With rev-vdW-DF2, we obtain for ordered NbSe<sub>1.5</sub>S<sub>1.5</sub> (#6) a magnetic moment of 0.00 μB per atom.
With r²SCAN, we obtain for ScZrC<sub>2</sub> (#166) a magnetic moment of 0.00 μB per atom.
With r²SCAN, we obtain for CaMg2SbN (P4/mmm) a magnetic moment of 0.00 μB per atom.
Calculations on LiNpO<sub>4</sub> (#166) with r²SCAN yield a magnetic moment of 0.00 μB per atom.
With r2SCAN+rVV10, we obtain for rock-salt KBr a magnetic moment of 0.00 μB per atom.
With r2SCAN+rVV10, we obtain for PbLaO2Cl (I4mm) a magnetic moment of 0.00 μB per atom.
With r2SCAN+rVV10, we obtain for NaWO<sub>2</sub>N (#19) a magnetic moment of 0.00 μB per atom.
Calculations on TlBi (#221) with r²SCAN yield a magnetic moment of 0.00 μB per atom.
With r2SCAN+rVV10, we obtain for Na<sub>8</sub>OF<sub>3</sub> (#166) a magnetic moment of 0.00 μB per atom.
With HSE, we obtain for TaCN<sub>3</sub> (#167) a magnetic moment of 0.00 μB per atom.
With r²SCAN, we obtain for HoTiTaO<sub>6</sub> (#33) (remark: 4f moments left out) a magnetic moment of 0.00 μB per atom.
With r2SCAN+rVV10, we obtain for SiOS (#36) a magnetic moment of 0.00 μB per atom.
With GGA-PBE, we obtain for LiTi2Al5 (P4/mmm) a magnetic moment of 0.00 μB per atom.
Calculations on Li2MgSnTe4 (Pmn21) with r2SCAN+rVV10 yield a magnetic moment of 0.00 μB per atom.
Calculations on Ga<sub>2</sub>Se<sub>5</sub> (#87) with r2SCAN+D4 yield a magnetic moment of 0.00 μB per atom.
Calculations on NaCuTe (#62) with HSE yield a magnetic moment of 0.00 μB per atom.
Calculations on Sc<sub>2</sub>Ti<sub>3</sub>C<sub>5</sub> (#166) with r²SCAN yield a magnetic moment of 0.00 μB per atom.
Calculations on CsLuHg4 (P6/mmm) with r²SCAN yield a magnetic moment of 0.00 μB per atom.
Calculations on KCeNi2As2 (P-3m1) with r²SCAN yield a magnetic moment of 0.00 μB per atom.
With r²SCAN, we obtain for Li<sub>6</sub>NS (#164) (remark: the magnetic order is undecided) a magnetic moment of 0.04 μB per atom.
With r2SCAN+rVV10, we obtain for Bi<sub>2</sub>ScO<sub>4</sub>Cl (#123) a magnetic moment of 0.00 μB per atom.
With r²SCAN, we obtain for K2Au3 (Immm) a magnetic moment of 0.00 μB per atom.
Calculations on LiBe<sub>3</sub>B<sub>2</sub> (#191) with GGA-PBE yield a magnetic moment of 0.00 μB per atom.
With GGA-PBE, we obtain for KNaSe<sub>3</sub> (#36) a magnetic moment of 0.00 μB per atom.
With GGA-PBEsol, we obtain for Pb4Er4HgTe11 (C2/m) (remark: 4f moments left out) a magnetic moment of 0.00 μB per atom.
With r²SCAN, we obtain for Pt<sub>3</sub>AgGaGe (#187) a magnetic moment of 0.00 μB per atom.
Calculations on BaYbIn<sub>2</sub>Sn<sub>2</sub> (#187) with r²SCAN yield a magnetic moment of 0.00 μB per atom.
With r²SCAN, we obtain for Lu<sub>2</sub>InC (#194) a magnetic moment of 0.00 μB per atom.
Calculations on Na<sub>2</sub>BaZn (#99) with GGA-PBEsol yield a magnetic moment of 0.00 μB per atom.
Calculations on Ga<sub>5</sub>Sn<sub>2</sub>As<sub>7</sub>I<sub>2</sub> (#44) with r2SCAN+rVV10 yield a magnetic moment of 0.00 μB per atom.
With r²SCAN, we obtain for FeNiPt<sub>2</sub> (#123) a magnetic moment of 1.29 μB per atom.
With r2SCAN+rVV10, we obtain for CsCaSb (#194) a magnetic moment of 0.00 μB per atom.